ordered GeSe0.25Te0.75 in Cmmm; PET-MAD-S 1.6 (machine-learned potential) (remark: without LO-TO splitting); ω_max(Γ) 176 1/cm
HfZrSe3Te in P3m1; rVV10; enthalpy of formation -1.16 eV per atom